Computed values

* tetragonal Sr$_{2}$ZrSnO$_{6}$ (space group I4/m), neutral $\mathrm{V_{Zr}}$ center, pure-element reservoirs, 40-atom supercell: PBE defect formation enthalpy ΔH$_{f}$ 16.24 eV
* CuPt-ordered AlGaAs$_{2}$, neutral $\mathrm{As_{Al}}$ center, pure-element reservoirs, 28-atom supercell: PBEsol (remark: doubtful: it includes the strain energy of another functional's geometry) defect formation enthalpy ΔH$_{f}$ 2.15 eV
* trigonal MgZn$_{5}$O$_{6}$ (space group P3m1), neutral $\mathrm{V_{O}}$ center (site 1 of 6), pure-element reservoirs, 36-atom supercell: MACE-MPA-0+D3(BJ) (machine-learned potential) defect formation enthalpy ΔH$_{f}$ 4.32 eV
* Mn3Si (space group Fm-3m), neutral Si-on-Mn antisite (next to 8 Mn), 32-atom cell, Mn-rich: PET-OMat-S (machine-learned potential) defect formation enthalpy ΔH$_{f}$ 1.20 eV
* tetragonal palladium silicide (Pd$_{2}$Si) (space group I4/mmm), neutral $\mathrm{V_{Pd}}$ center, in-plane strain: +1.5% biaxial, plane: (001), cell size: 24 atoms, μ_Si at the Si-rich limit: LDA (remark: doubtful: it includes the strain energy of another functional's geometry) defect formation enthalpy ΔH$_{f}$ 1.19 eV
* γ-alane, neutral $\mathrm{V_{Al}}$ center (site 1 of 2), 48-atom simulation cell, H-rich chemical potentials: PBE defect formation enthalpy ΔH$_{f}$ 3.90 eV
* trigonal Cd$_{3}$ZnSe$_{2}$Te$_{2}$ (space group P3m1), neutral $\mathrm{Te_{Se}}$ center (next to 3 Cd and 1 Zn), pure-element reservoirs, 32-atom supercell: optB86b-vdW (remark: doubtful: it includes the strain energy of another functional's geometry) defect formation enthalpy ΔH$_{f}$ 0.52 eV
* In3AlO6 (space group R3), neutral In vacancy (site 1 of 3), 40-atom cell, from the pure elements: PBE defect formation enthalpy ΔH$_{f}$ 7.81 eV
* monoclinic MgZn$_{4}$O$_{5}$ (space group Cm), neutral $\mathrm{V_{O}}$ center (site 2 of 5), pure-element reservoirs, 30-atom supercell: r2SCAN (remark: doubtful: it includes the strain energy of another functional's geometry) defect formation enthalpy ΔH$_{f}$ 5.32 eV
* monoclinic MgCdZn$_{2}$S$_{4}$ (space group Pm), neutral $\mathrm{Mg_{Zn}}$ center (site 1 of 2), pure-element reservoirs, 32-atom supercell: PBEsol (remark: doubtful: it includes the strain energy of another functional's geometry) defect formation enthalpy ΔH$_{f}$ -1.40 eV
* MgScAlO4 (space group R3m), neutral Mg vacancy, under +0.5% of biaxial strain in the (0001) plane (on the ordered crystal's own axes), 28-atom cell, from the pure elements: PET-OMat-S (machine-learned potential) defect formation enthalpy ΔH$_{f}$ 8.45 eV
* tetragonal CdHgSnS$_{4}$ (space group I-4), neutral $\mathrm{Cd_{Hg}}$ center, pure-element reservoirs, 35-atom supercell: PET-OMAD-S (machine-learned potential) defect formation enthalpy ΔH$_{f}$ -0.85 eV
* rhombohedral Ga$_{2}$Al$_{2}$AsSb$_{3}$ (space group R3m), neutral $\mathrm{V_{Ga}}$ center (next to 4 Sb), pure-element reservoirs, 32-atom supercell: r2SCAN (remark: doubtful: it includes the strain energy of another functional's geometry) defect formation enthalpy ΔH$_{f}$ 2.45 eV
* monoclinic GaAl$_{2}$PAs$_{2}$ (space group Pm), neutral $\mathrm{H_{i}}$ center, pure-element reservoirs, 24-atom supercell: r2SCAN+D3(BJ) (remark: doubtful: it includes the strain energy of another functional's geometry) defect formation enthalpy ΔH$_{f}$ 1.77 eV
* alpha-TiNI (space group Pmmn), neutral I-on-Ti antisite, 24-atom cell, from the pure elements: PBE+D3(BJ) (remark: doubtful) defect formation enthalpy ΔH$_{f}$ 8.15 eV
* antifluorite magnesium germanide (space group Fm-3m), neutral $\mathrm{V_{Ge}}$ center, 24-atom simulation cell, Mg-rich chemical potentials: PBE (remark: doubtful: it includes the strain energy of another functional's geometry) defect formation enthalpy ΔH$_{f}$ 1.42 eV
* monoclinic InGa$_{5}$P$_{6}$ (space group Cm), neutral $\mathrm{V_{Ga}}$ center (site 3 of 3), pure-element reservoirs, 36-atom supercell: PET-OMat-S (machine-learned potential) defect formation enthalpy ΔH$_{f}$ 4.17 eV
* W2Se3Te (space group P3m1), neutral Te vacancy, 24-atom cell, from the pure elements: SevenNet-0 (machine-learned potential) (remark: doubtful: it includes the strain energy of another functional's geometry) defect formation enthalpy ΔH$_{f}$ 1.59 eV
* rock-salt sodium iodide, neutral $\mathrm{V_{I}}$ center, 32-atom simulation cell, Na-rich chemical potentials: SevenNet-l3i5 (machine-learned potential) defect formation enthalpy ΔH$_{f}$ -1.00 eV
* monoclinic Bi$_{3}$SbSe$_{2}$Te$_{4}$ (space group Cm), neutral $\mathrm{V_{Se}}$ center (site 2 of 2), pure-element reservoirs, 30-atom supercell: r2SCAN+D3(BJ) defect formation enthalpy ΔH$_{f}$ 1.94 eV
* LiIn (space group Pm-3m), neutral N interstitial, 32-atom cell, Li-rich: LDA (remark: doubtful: it includes the strain energy of another functional's geometry) defect formation enthalpy ΔH$_{f}$ 0.10 eV
* tetragonal AuIn$_{2}$ (space group P4/nmm), neutral $\mathrm{V_{In}}$ center (next to 1 Au and 12 In), 24-atom simulation cell, In-rich chemical potentials: PBE defect formation enthalpy ΔH$_{f}$ 0.34 eV
* cubic LaFe$_{4}$Sb$_{12}$ (space group Im-3), neutral $\mathrm{V_{Fe}}$ center, pure-element reservoirs, 34-atom supercell: PET-OMat-S (machine-learned potential) defect formation enthalpy ΔH$_{f}$ 1.36 eV
* trigonal MgCdZnO$_{3}$ (space group P3m1), neutral $\mathrm{V_{O}}$ center (next to 1 Cd and 3 Mg), pure-element reservoirs, 24-atom supercell: MACE-MPA-0+D3(BJ) (machine-learned potential) defect formation enthalpy ΔH$_{f}$ 5.25 eV
* marcasite ruthenium diphosphide, neutral $\mathrm{V_{Ru}}$ center, 24-atom simulation cell, P-rich chemical potentials: PBEsol defect formation enthalpy ΔH$_{f}$ 2.35 eV
* cubic copper(I) oxide (Cu$_{2}$O) (space group Pn-3m), neutral $\mathrm{V_{Cu}}$ center, 24-atom simulation cell, O-rich chemical potentials: PBE (remark: doubtful: it includes the strain energy of another functional's geometry) defect formation enthalpy ΔH$_{f}$ -0.51 eV
* rhombohedral NaLiNb$_{2}$O$_{6}$ (space group R3), neutral $\mathrm{V_{Li}}$ center, pure-element reservoirs, 40-atom supercell: PBEsol defect formation enthalpy ΔH$_{f}$ 4.98 eV
* triclinic SnSiGeO$_{6}$ (space group P1), neutral $\mathrm{V_{O}}$ center (site 6 of 6), pure-element reservoirs, 27-atom supercell: PBE defect formation enthalpy ΔH$_{f}$ 3.46 eV
* tetragonal WMoGe$_{2}$Si$_{2}$ (space group P4mm), neutral $\mathrm{V_{Mo}}$ center, pure-element reservoirs, 24-atom supercell: PBE defect formation enthalpy ΔH$_{f}$ 3.04 eV
* Li4Zn4As3P (space group P-43m), neutral Zn vacancy, 24-atom cell, from the pure elements: PBE (remark: doubtful: it includes the strain energy of another functional's geometry) defect formation enthalpy ΔH$_{f}$ 1.85 eV
* monoclinic Hf$_{3}$Zr$_{2}$N$_{5}$ (space group C2/m), neutral $\mathrm{V_{Zr}}$ center, pure-element reservoirs, 30-atom supercell: MACE-MPA-0 (machine-learned potential) defect formation enthalpy ΔH$_{f}$ 2.25 eV
* tetragonal Cu$_{2}$GaAlSe$_{4}$ (space group I-4), neutral $\mathrm{V_{Cu}}$ center (site 1 of 2), pure-element reservoirs, 40-atom supercell: PBEsol defect formation enthalpy ΔH$_{f}$ 0.38 eV